Compound  Space group  Case  Functional  Result
Cr2WMoN4  Cm  +2.4% biaxial strain in the (100) plane  GGA-PBE  DOS within ~0.2 eV of E_F 0.609 states/eV per atom; E_strained − E_unstrained 17.74 meV/atom; mean in-plane stress σ_∥ (positive = tensile) 12.48 GPa
FeMnP2Se6  -  sheet  optB86b-vdW  DOS within ~0.2 eV of E_F 0.720 states/eV per atom; spin polarisation of the electronic states near the Fermi level 3.95 %; largest local spin magnetic moment μ_spin 3.842 Bohr magnetons
MgZnCu  Imma  -  GGA-PBE  DOS within ~0.2 eV of E_F 0.251 states/eV per atom
PtSnS2Se2  C2/m, No. 12  -  optB88-vdW  DOS within ~0.2 eV of E_F 0.060 states/eV per atom